First-principles data

## Pb₃HgSnS₅ in R3m, No. 160
r²SCAN results
remark: doubtful
CBM effective mass: 0.19 m₀

## Mg2Sn3ZnO6 in Pm
rev-vdW-DF2 results
CBM effective mass: 0.56 m₀

## Rn in P6₃/mmc, No. 194
rVV10 results
CBM effective mass: 0.26 m₀

## Ga₂Al₃BAs₆ in Cm, No. 8, -1.2% (010) biaxial strain
EV93 results
CBM effective mass: 0.23 m₀

## ordered NaIn₀.₅Ga₀.₅S₂ in Amm2, No. 38
sX-LDA results
CBM effective mass: 0.23 m₀

## Cd5OTe4 in I-4m2, -3.6% uniaxial strain along [001], other dimensions held
r²SCAN results
CBM effective mass: 0.09 m₀

## CaGeSe₂O₈ in R3̄m, No. 166
r²SCAN results
CBM effective mass: 0.47 m₀

## SnZrSSe₃ in P2₁/m, No. 11
r²SCAN+D3(BJ) results
CBM effective mass: 0.80 m₀

## TeSe₃O in P1, No. 1, at p = 1 GPa
GGA-PBEsol results
CBM effective mass: 0.60 m₀

## Cd2Sn2SiO8 in C2/m, at 5 GPa
GGA-PBEsol results
CBM effective mass: 0.23 m₀

## KIrS₂ in R3̄m, No. 166
LDA results
CBM effective mass: 0.37 m₀

## CuPN2 in I-42d, +1.6% biaxial strain in the (100) plane, other dimensions held
HSE results
CBM effective mass: 0.38 m₀